First-principles data

We ran MS-PBEl on the Fe1 Hf1 P1(100) surface (Pnma, orthorhombic) (15.5 Å slab) and found that its E_vac − EF is 4.64 eV. When neutral interstitial S in S6 Sn1 Ta1 Ti1 (Cm, monoclinic) (27-atom supercell, referenced to the pure elements) is calculated with HSE06+D3(BJ) (remark: doubtful: it includes the strain energy of another functional's geometry), the energy of formation is 1.29 eV. When Au2 Ca5 (P-1, triclinic) is calculated with r2SCAN, the density of states within about 0.4 eV of the Fermi energy is 0.777 states/eV per atom. When a Ge-on-Ga substitution (site 2 of 2) in Ga1 In3 O6 (R-3, rhombohedral) (1 of 4 replaced) is calculated with r2SCAN, the lattice parameter a is 8.948 Å, the length of lattice vector c is 10.64 Å, the average distance from the dopant site to its 6 nearest neighbors is 1.930 Å and the volumetric strain based on volume per atom is 0.811 %. We ran rev-vdW-DF2 on Al1 B6 In1 N6 P2 (C2, monoclinic) (remark: doubtful: the cell and its end members may not have kept one structure) and found that its formation energy referenced to the Imm2 phases of AlB3N3P and InB3N3P is -35.67 meV/atom. We ran r2SCAN on the Cu3 Ni2 Pt1(11-20) surface (P-6m2, hexagonal) (6.4 Å slab) and found that its E_vac − EF is 4.71 eV. We ran r2SCAN+rVV10 on an Ag-on-Cu substitution in Cu1 Mo4 Nb1 Pt2 (P-4m2, tetragonal) (1 of 4 replaced) (remark: doubtful: it includes the strain energy of another functional's geometry) and found that its substitution energy is 0.85 eV. We ran PBEsol on an As-on-O substitution (site 2 of 4) in Cs2 Li2 O4 Ti1 (P-1, triclinic) (1 of 16 replaced) and found that its calculated widest gap in the density of states around EF is 2.343 eV and its calculated ε(lowest unoccupied) − ε(highest occupied) is 0.150 eV.